Computed values

| formula | system | functional | remark | result |
|---|---|---|---|---|
| amorphous SiO2 with 4.1 OH per nm² | MoCl5 adsorbed on a full inhibitor layer of octylphosphonic acid (bound by OctPO3H2 + OH* → PC8H18O3* + H2O; 4.1 per nm²), less one molecule per cell,, 1.45 nm² cell | transition-state theory on rev-vdW-DF2//r2SCAN+rVV10 | not checked against measurements; one patch of a glass that a learned potential made; the reference layer relaxed to a lower form; the slab has a lower form; with estimated vibrations | Arrhenius activation energy for molecular desorption (400 °C) 0.61 eV; log10(k_des/s⁻¹) for molecular desorption at 250 °C 10.6; log10(k_des/s⁻¹) for molecular desorption at 400 °C 12.0; log10(k_des/s⁻¹) for molecular desorption at 550 °C 12.8 |
| O-terminated TiN(111) with 1 ML O on the sites of the next N layer and H on 1/3 of the O atoms | reaction O-H* + Ru(EtCp)2 → O-Ru(EtCp)* + EtCpH (Ru(EtCp)2 = bis(ethylcyclopentadienyl)ruthenium) at a full inhibitor layer of 3-hexyne (bound by hexyne + H* → C6H11*; 3.1 per nm²), less one molecule per cell,, 1.62 nm² cell, gas at 10 Pa | transition-state theory on optB88-vdW//r2SCAN+rVV10 | not checked against measurements; a higher saddle may lie on the way; no saddle was found; the products lie above the transition state; with estimated vibrations | log10 of the site-normalized net reaction rate in s⁻¹ at 150 °C, with competing channels neglected -14.6; log10 of the site-normalized net reaction rate in s⁻¹ at 250 °C, with competing channels neglected -11.9; log10 of the site-normalized net reaction rate in s⁻¹ at 350 °C, with competing channels neglected -10.0 |